| Formula | System | Functional | Remark | Result |
|---|---|---|---|---|
| dissociation of adsorbed CH₃CCHCCH₂ into adsorbed CH₃CCHCCH and H on the Al/Co-terminated CoAl(110) surface | - | rev-vdW-DF2 | not checked against measurements | reaction energy E_rxn, non-interacting separate adsorbates -0.69 eV |
| SiHCl* → SiCl* + H* on Rh(211) | - | r2SCAN+rVV10//rev-vdW-DF2 | not checked against measurements; the slab's lower magnetic state isn't used | reaction energy E_rxn, non-interacting separate adsorbates -1.26 eV |
| splitting of adsorbed cyclo[CH(SiCl₂)CHCHCHCH] into adsorbed Cp and adsorbed SiCl₂ on the Si-terminated (110) facet of Mo₃Si | - | RPBE//rev-vdW-DF2 | not checked against measurements | reaction energy E_rxn, non-interacting separate adsorbates 0.13 eV |
| *MoI₂ + *H → *MoI + *HI on Mo(321) | - | r2SCAN+rVV10//rev-vdW-DF2 | this method puts whole depositions too far uphill | reaction energy E_rxn, non-interacting separate adsorbates 2.79 eV |
| surface reaction Al(Me-amd)(C₂H₅)(ads) → Al(Me-amd)(ads) + C₂H₅(ads) on NiAl(110) (Al/Ni termination) | Me-amd: N,N'-dimethylacetamidinate | rev-vdW-DF2 | this method puts whole depositions too far uphill | reaction energy E_rxn, non-interacting separate adsorbates 0.62 eV |
| the reaction RuF5* + Al* → RuF4* + AlF* on Ru(0001) | - | RPBE//rev-vdW-DF2 | this method puts whole depositions too far uphill | reaction energy E_rxn, non-interacting separate adsorbates -2.16 eV |
| clean Si(001)-2×1, with its top layer of As | reaction P (adatom) + As (top layer) → P (top layer) + As (adatom) (an adatom's exchange into the top layer), 2.36 nm² cell | r2SCAN+rVV10 | not checked against measurements | E_rxn 0.76 eV; best-site reaction energy to the product, among the sites sampled -0.25 eV |
| splitting of CCHCHCO* into co-products CHCHC* and CO* on the (111) face of nickel | - | r2SCAN+rVV10//rev-vdW-DF2 | not checked against measurements | reaction energy E_rxn, non-interacting separate adsorbates -0.59 eV |
| dissociation of adsorbed CH₃CH₂CH₂ into adsorbed CH₃CHCH₂ and H on the Co/Si-terminated CoSi(100) surface | - | RPBE//rev-vdW-DF2 | not checked against measurements | reaction energy E_rxn, non-interacting separate adsorbates 0.13 eV |
| clean (100)-oriented TiN surface | reaction MoOCl4 → MoOCl3* + Cl* at a full inhibitor layer of acetylacetone (enol) (bound by Hacac → C5H7O2* + ½ H2; 3.4 per nm²), 1.78 nm² supercell | optB88-vdW//r2SCAN+rVV10 | not checked against measurements; a product has no bond to the surface, and might desorb; its electronic state is in doubt | ΔE_rxn (separated reactants → adsorbed products) -1.99 eV |
| the reaction Pt(CH2CHCH2)2* → Pt(CH2CHCH2)(CH2CHCH)* + H* on Si-terminated PtSi(011) (axes b < a < c) | - | rev-vdW-DF2 | this method puts whole depositions too far uphill | reaction energy E_rxn, non-interacting separate adsorbates -0.28 eV |
| the reaction Mo(HI)NI2* → MoNI2* + HI* on Mo/N-terminated β-Mo2N(001) | - | RPBE//rev-vdW-DF2 | this method puts whole depositions too far uphill | reaction energy E_rxn, non-interacting separate adsorbates -0.27 eV |
| reaction Cu(P(CH3)3)(Cp)* → Cu(P(CH3)3)* + (Cp)* on Al-terminated θ-CuAl2(001) | - | r2SCAN+rVV10//rev-vdW-DF2 | this method puts whole depositions too far uphill | reaction energy E_rxn, non-interacting separate adsorbates -0.95 eV |
| the reaction Ir(EtCp)(chd)* → Ir(cyclo[C(CHCH3)CHCHCHCH])(chd)* + H* on Ir(111) | chd: 1,3-cyclohexadiene | optB88-vdW//rev-vdW-DF2 | this method puts whole depositions too far uphill | reaction energy E_rxn, non-interacting separate adsorbates -2.77 eV |
| the reaction CH3NH2* → CH3* + NH2* on Ni-terminated δ-Ni2Si(100) (axes b < a < c) | - | optB88-vdW//rev-vdW-DF2 | not checked against measurements | reaction energy E_rxn, non-interacting separate adsorbates -0.08 eV |
| dissociation of adsorbed CH₂ into adsorbed CH and H on Si/Ti-terminated C54 TiSi₂(131) (a < b < c setting) | - | RPBE//rev-vdW-DF2 | not checked against measurements | reaction energy E_rxn, non-interacting separate adsorbates 0.25 eV |
| hydroxylated monoclinic HfO2(-111), with 2.3 terminal OH and 2.3 bridging OH per nm² | reaction O-H* + HfCl4 → O-HfCl3* + HCl (first ligand exchange), 1.31 nm² cell | r2SCAN+rVV10 | not checked against measurements | E_rxn (separated products vs. separated reactants) -1.85 eV; reaction energy excluding product desorption (separated reactants to adsorbed products) -2.21 eV; E_des (product) 0.36 eV |
| the reaction Ta(N(CH3)2)2(NH)* → Ta(HN(CH3)2)(N(CH3)2)N* on N-terminated ε-TaN(10-11) | - | r2SCAN+rVV10//rev-vdW-DF2 | this method puts whole depositions too far uphill | reaction energy E_rxn, non-interacting separate adsorbates 0.56 eV |
| bare (110) face of tungsten | reaction Mo(NMe2)4 → C8H23MoN4* + H* (by C-H scission; Mo(NMe2)4 = tetrakis(dimethylamido)molybdenum), 1.13 nm² supercell | optB88-vdW//r2SCAN+rVV10 | not checked against measurements; other bonds change too | ΔE_rxn (separated reactants → adsorbed products) -5.16 eV |
| surface decomposition of CH₂C* to CHC* + H* on the Si termination of CoSi₂(111) | - | r2SCAN+rVV10//rev-vdW-DF2 | not checked against measurements | reaction energy E_rxn, non-interacting separate adsorbates -0.08 eV |
| the reaction AlCl2I* → AlCl2* + I* on Al-terminated Al3Ta(110) | - | r2SCAN+rVV10//rev-vdW-DF2 | this method puts whole depositions too far uphill | reaction energy E_rxn, non-interacting separate adsorbates 0.40 eV |
| amorphous Si3N4 with 4.3 NH2 and 4.3 NH per nm² | reaction Mo(PhEt)2 → Mo(PhEt)* + PhEt (Mo(PhEt)2 = bis(ethylbenzene)molybdenum) at a full inhibitor layer of acetic acid (bound by AcOH + NH2* → C2H3O2* + NH3; 4.3 per nm²), less one molecule per cell,, 1.16 nm² cell | rev-vdW-DF2//r2SCAN+rVV10 | not checked against measurements; its edge-sharing tetrahedra may be unusually reactive; one patch of a glass that a learned potential made; other bonds change too; the slab has a lower form | reaction energy including product desorption, relative to the separated reactants 0.71 eV |
| surface decomposition of CHCHNH₂* to CHCHNH* + H* on the Si termination of NiSi₂(111) | - | rev-vdW-DF2 | not checked against measurements | reaction energy E_rxn, non-interacting separate adsorbates -0.41 eV |
| MoSi₂(110) surface step Mo(OH)(a) → MoO(a) + H(a) (tetragonal phase, Mo/Si-terminated) | - | RPBE//rev-vdW-DF2 | this method puts whole depositions too far uphill | reaction energy E_rxn, non-interacting separate adsorbates 0.33 eV |
| HCOOH* → HCOO* + H* on Cu(111) | - | RPBE//rev-vdW-DF2 | not checked against measurements | reaction energy E_rxn, non-interacting separate adsorbates -0.16 eV |
| a-AlN | reaction Al-N + H2 → Al-H + H-N of one molecule with one Al-N bond, mean value for 3 representative bonds | r2SCAN+rVV10 | this method missed its lab check on reaction energies; a learned potential made the glass; the search is unsure in glasses with a metal; many such bonds gave no path; at some sites the attacked bond doesn't fully break; at some sites it includes a lasting rearrangement of the glass | ΔE_rxn (vs. free molecule + empty glass, negative = favourable) 1.02 eV |
| Nb(110) with 3.3×10¹⁴ F/cm² on its terrace | etch step *NbOF2 + *F → NbOF3(g) (the Nb is an adatom, and takes F from the terrace), 1.23 nm² surface cell | rev-vdW-DF2//r2SCAN+rVV10 | not checked against measurements; its electronic state is in doubt | energy of reaction with the products at infinite separation 3.22 eV; ΔE_r for forming the adsorbed products, before they desorb 0.32 eV; reaction energy of the product desorption step 2.89 eV; reaction energy, final state the adsorbed product in its most stable form found 0.16 eV |
| GaSb(110) surface without adsorbates | reaction Mg (adatom) + Ga (top layer) → Mg (top layer) + Ga (adatom) (an adatom's exchange into the top layer), 1.58 nm² surface cell | RPBE//r2SCAN+rVV10 | not checked against measurements | E_rxn 0.18 eV; best-site reaction energy to the product, among the sites sampled 0.07 eV |
| the reaction RuH2(PF3)2* → RuH(PF3)2* + H* on Ru/Si-terminated CsCl-type RuSi(110) | - | rev-vdW-DF2 | this method puts whole depositions too far uphill | reaction energy E_rxn, non-interacting separate adsorbates 0.11 eV |
| bare tetragonal W2N(001), of the β-Mo2N type | reaction H2 → H* + H* (with one H going to the surface's N), 1.46 nm² supercell | r2SCAN+rVV10 | not checked against measurements; the slab has a lower form | ΔE_rxn (separated reactants → adsorbed products, surface annealed) -0.42 eV |
| amorphous TiO₂ with 4.1×10¹⁴ OH/cm² | reaction O-H* + Ru(EtCp)2 → O-Ru(EtCp)* + EtCpH (Ru(EtCp)2 = bis(ethylcyclopentadienyl)ruthenium), 1.46 nm² supercell | HSE06-D3(BJ)//r2SCAN+rVV10 | not checked against measurements; one patch of a glass that a learned potential made | ΔE_rxn (separated reactants → adsorbed products) -0.25 eV; reaction energy including product desorption, relative to the separated reactants 1.22 eV; byproduct desorption energy, E_des 1.47 eV |
| Cl-terminated Si(111) with one Cl per top-layer Si atom | etch step (*Si)SiCl3 + *Si-Cl → *Si-*Si + SiCl4(g), where the two that stay were already bonded before the step (SiCl4 leaving, with a neighbour's Cl; once the site has reacted with 2 HCl), 1.15 nm² surface cell | r2SCAN+rVV10 | not checked against measurements; includes the strain of a crowded layer | reaction energy to separated products at the most favourable site found -0.15 eV; ΔE_r for forming the adsorbed products, before they desorb -0.54 eV |